First-principles data

At the RPBE on r2SCAN geometries level, Y migration by the vacancy mechanism in RuTi (Pm-3m) (on Ti's site, paired with a vacancy of Ti) (remark: not checked against measurements; an upper bound; activation energies built on it missed their lab check) shows a barrier to long-range 3D migration of 2.44 eV and a highest saddle-point energy for solute jumps, relative to the most stable solute–vacancy pair of 1.59 eV.

According to r²SCAN, Zr diffusing by the vacancy mechanism in divanadium nitride (P-31m, #162) (on the V sublattice, in a pair with one V vacancy) (remark: not checked against measurements; activation energies built on it missed their lab check) has a migration energy along [001] of 2.62 eV, an upper bound on the 3D migration barrier of 2.66 eV and a highest saddle-point energy for solute jumps, relative to the most stable solute–vacancy pair of 1.85 eV.

At the RPBE on r2SCAN geometries level, Na migration by the interstitial mechanism in NbSi2 (P6222) (remark: not checked against measurements) shows a migration energy along [001] of 0.59 eV, a barrier to long-range 3D migration of 1.39 eV and a formation energy of the highest transition state for Na migration, referenced to bulk Na of 6.70 eV.

At the PBEsol on r2SCAN geometries level, Au diffusing by the vacancy mechanism in tantalum mononitride (P-62m, #189) (substitutional on the Ta site, paired with V_Ta) (remark: not checked against measurements; activation energies built on it missed their lab check) shows a migration energy along [001] of 4.20 eV, an upper bound on the 3D migration barrier of 6.44 eV and a highest saddle-point energy for solute jumps, relative to the most stable solute–vacancy pair of 4.09 eV.

At the r²SCAN level, Re migration by the vacancy mechanism in NbB2 (P6/mmm) (on Nb's site, paired with a vacancy of Nb) (remark: not checked against measurements; the ideal crystal is unstable in this method; activation energies built on it missed their lab check) shows a migration energy in the (001) plane of 5.03 eV, an upper bound on the 3D migration barrier of 7.81 eV and a highest saddle-point energy for solute jumps, relative to the most stable solute–vacancy pair of 4.10 eV.

According to PBEsol on r2SCAN geometries, K diffusing by the vacancy mechanism in hafnium (P63/mmc, #194) (substitutional on the Hf site, paired with V_Hf) (remark: not checked against measurements) has a barrier to long-range 3D migration of 1.21 eV, a highest saddle-point energy for solute jumps, relative to the most stable solute–vacancy pair of 1.21 eV and an Eb(solute–vacancy), with Eb > 0 for attraction of 0.61 eV.

According to PBEsol on r2SCAN geometries, vanadium diffusing by the vacancy mechanism in copper dialuminide (I4/mcm, #140) (substitutional on the Al site, paired with V_Al) (remark: not checked against measurements; an upper bound; activation energies built on it missed their lab check) has a migration energy in the (110) plane of 1.22 eV, an upper bound on the 3D migration barrier of 2.33 eV and a highest saddle-point energy for solute jumps, relative to the most stable solute–vacancy pair of 1.18 eV.

According to RPBE, diffusion of the pair of substitutional Ti and a vacancy on Al sites along the Σ11 (113)[1-10] symmetric tilt grain boundary in L12 Al3Sc (remark: not checked against measurements; not relaxed in its magnetic state; a lower path may exist) has a migration barrier along [1-10] of 0.85 eV, a migration barrier along [33-2] of 1.33 eV, a lowest-direction migration energy relative to bulk of -0.16 eV and a migration barrier in the easiest direction minus the bulk's, plus the segregation energy of -0.28 eV.

According to r²SCAN, Li migration by the vacancy mechanism in MoP (P-6m2) (on Mo's site, paired with a vacancy of Mo) (remark: not checked against measurements; a structure wasn't relaxed in its final electronic state; a saddle isn't fully relaxed; activation energies built on it missed their lab check) has a migration energy in the (001) plane of 3.85 eV, an upper bound on the 3D migration barrier of 5.26 eV and a highest saddle-point energy for solute jumps, relative to the most stable solute–vacancy pair of 0.64 eV.

According to PBEsol on r2SCAN geometries, diffusion of interstitial W in ditantalum nitride (P-31m, #162) (remark: not checked against measurements) has a migration energy in the (001) plane of 2.01 eV and a barrier to long-range 3D migration of 2.28 eV.

At the r²SCAN level, diffusion of interstitial Si in rhombohedral LAO (R-3c, #167) (path: the lowest for long-range travel, charge +4) (remark: depends on the cell's size; not checked against measurements) shows a migration energy of 0.96 eV.

According to RPBE+D4, diffusion of the interstitial H along the coincidence interface of Al3Sc(111) with two sheets of graphene (lattice-matched at 3:16 surface cells with a 30° twist, mismatch strain of 1.8% and 1.8% taken up by graphene) (remark: the same calculation in r2SCAN missed its lab check; an idealized interface) has a migration barrier along [10-1] of 0.94 eV, a migration barrier along [-12-1] of 0.94 eV, a lowest-direction migration energy relative to bulk of 0.74 eV and a migration barrier in the easiest direction minus the bulk's, plus the segregation energy of -0.35 eV.

At the PBEsol level, diffusion of the pair of substitutional S and a vacancy on Si sites along the (011) twin boundary in C54 TiSi2 (axes labelled shortest to longest as a, b, c) (remark: not checked against measurements) shows a migration barrier along [100] of 1.54 eV, a migration barrier along [01-1] of 1.54 eV, a lowest-direction migration energy relative to bulk of 0.55 eV and a migration barrier in the easiest direction minus the bulk's, plus the segregation energy of -0.04 eV.

According to PBEsol on r2SCAN geometries, Ir diffusing by the vacancy mechanism in titanium monosilicide (Pnma, #62) (substituting for Ti, with an Ti vacancy partner, cell setting b < c < a) (remark: not checked against measurements; activation energies built on it missed their lab check) has a migration energy along [010] of 3.31 eV and an upper bound on the 3D migration barrier of 3.79 eV.

At the r²SCAN level, K diffusing by the vacancy mechanism in elemental silver (Fm-3m, #225) (substitutional on the Ag site, paired with V_Ag) (remark: not checked against measurements) shows a barrier to long-range 3D migration of 0.65 eV, a highest saddle-point energy for solute jumps, relative to the most stable solute–vacancy pair of 0.02 eV and an Eb(solute–vacancy), with Eb > 0 for attraction of 0.45 eV.

At the r²SCAN level, Hf diffusing by the vacancy mechanism in Ti2CN (I41/amd, #141) (alloy with ordered site occupancy, diffusing atom at a Ti lattice site, forming a pair with a missing Ti atom) (remark: not checked against measurements; activation energies built on it missed their lab check) shows a migration energy along [100] of 4.67 eV, an upper bound on the 3D migration barrier of 5.28 eV and a highest saddle-point energy for solute jumps, relative to the most stable solute–vacancy pair of 4.45 eV.

According to r²SCAN, Ga diffusing by the vacancy mechanism in OsAl (Pm-3m, #221) (substitutional on the Al site, paired with V_Al) (remark: not checked against measurements; an upper bound; activation energies built on it missed their lab check) has a barrier to long-range 3D migration of 4.08 eV and a highest saddle-point energy for solute jumps, relative to the most stable solute–vacancy pair of 3.50 eV.

At the HSE06 level, diffusion of the Se_Si-Vac_Si complex in 3C-silicon carbide (F-43m, #216) (path: the lowest for long-range travel, charge +1) (remark: not checked against measurements) shows a migration energy of 6.75 eV, a migration volume (positive if pressure raises the barrier) of 10.6 Å3, a strain derivative of the migration barrier for biaxial strain in the (001) plane (tensile positive), minimum over orientations of -304 meV/%, a dE_m/dε for in-plane biaxial strain, (001) plane (ε > 0 in tension, max. over orientations) of -62 meV/%, a min. dE_m/dε over orientations (uniaxial stress ∥ [110], tensile ε > 0) of -165 meV/% and a largest (most positive) strain coefficient of the migration energy among orientations, under uniaxial tension along [110] of 37 meV/%.

According to RPBE on r2SCAN geometries, diffusion of interstitial Cd in hafnium mononitride (Fm-3m, #225) (remark: not checked against measurements) has a barrier to long-range 3D migration of 2.66 eV, a formation energy of the highest transition state for Cd migration, referenced to bulk Cd of 14.47 eV, a true interstitial energy above the ground-state configuration on a host lattice site of 2.08 eV and a direct interstitial hopping barrier (no intermediate substitutional configuration) of 0.58 eV.

According to PBEsol on r2SCAN geometries, diffusion of interstitial Be in Ta4N5 (I4/m, #87) (remark: not checked against measurements; a lower path may be missing) has a migration energy along [001] of 4.96 eV, an upper bound on the 3D migration barrier of 5.04 eV and a formation energy of the highest transition state for Be migration, referenced to bulk Be of 5.57 eV.

At the r²SCAN level, diffusion of interstitial Rh in zirconium mononitride (Fm-3m, #225) (remark: not checked against measurements) shows a barrier to long-range 3D migration of 0.53 eV, a formation energy of the highest transition state for Rh migration, referenced to bulk Rh of 8.25 eV, a true interstitial energy above the ground-state configuration on a host lattice site of 0.29 eV and a direct interstitial hopping barrier (no intermediate substitutional configuration) of 0.24 eV.

At the PBEsol on r2SCAN geometries level, Bi diffusing by the vacancy mechanism in titanium silicocarbide (P63/mmc, #194) (substitutional on the Si site, paired with V_Si) (remark: not checked against measurements; activation energies built on it missed their lab check) shows a migration energy in the (001) plane of 0.84 eV and a highest saddle-point energy for solute jumps, relative to the most stable solute–vacancy pair of 0.84 eV.

At the RPBE level, diffusion of the pair of substitutional P and a vacancy on Ni sites in bulk NiAl (remark: the same calculation in r2SCAN missed its lab check; a path might leave an antisite behind) shows an Em of 1.81 eV.

According to r²SCAN, diffusion of interstitial Ni in rhodium silicide (Pnma, #62) (b is the shortest and c the longest lattice vector) (remark: not checked against measurements) has a migration energy along [010] of 1.67 eV, a barrier to long-range 3D migration of 2.48 eV and a formation energy of the highest transition state for Ni migration, referenced to bulk Ni of 2.98 eV.

According to RPBE on r2SCAN geometries, diffusion of interstitial Sn in dinickel silicide (Pnma, #62) (b is the shortest and c the longest lattice vector) (remark: not checked against measurements; the whole cell distorts, so it may depend on the cell's size) has a migration energy along [010] of 1.78 eV, a migration energy in the (001) plane of 1.90 eV, a barrier to long-range 3D migration of 2.01 eV and a formation energy of the highest transition state for Sn migration, referenced to bulk Sn of 6.50 eV.

According to r²SCAN, diffusion of interstitial Ga in trinickel silicide (Pm-3m, #221) (remark: not checked against measurements) has a migration energy in the (010) plane of 0.97 eV, a barrier to long-range 3D migration of 1.38 eV and a formation energy of the highest transition state for Ga migration, referenced to bulk Ga of 4.51 eV.

At the RPBE on r2SCAN geometries level, Sb migration by the vacancy mechanism in Cu (Fm-3m) (on Cu's site, paired with a vacancy of Cu) (remark: not checked against measurements) shows a barrier to long-range 3D migration of 0.75 eV, a highest saddle-point energy for solute jumps, relative to the most stable solute–vacancy pair of 0.47 eV and an Eb(solute–vacancy), with Eb > 0 for attraction of 0.36 eV.

At the HSE06 level, diffusion of interstitial Mn in cubic yttria (path: the lowest for long-range travel, charge +2) (remark: not checked against measurements) shows a migration energy of 0.76 eV.

According to RPBE on r2SCAN geometries, Ni migration by the vacancy mechanism in AuAl2 (Fm-3m) (on Al's site, paired with a vacancy of Al) (remark: not checked against measurements; an upper bound; activation energies built on it missed their lab check) has a barrier to long-range 3D migration of 0.87 eV and a highest saddle-point energy for solute jumps, relative to the most stable solute–vacancy pair of 0.86 eV.

At the r²SCAN level, diffusion of the pair of substitutional Al and a vacancy on Si sites along the (110) twin boundary in MnP-type NiSi (remark: not checked against measurements) shows a migration barrier along [001] of 1.76 eV, a migration barrier along [1-10] of 1.76 eV, a lowest-direction migration energy relative to bulk of 0.31 eV and a migration barrier in the easiest direction minus the bulk's, plus the segregation energy of -0.62 eV.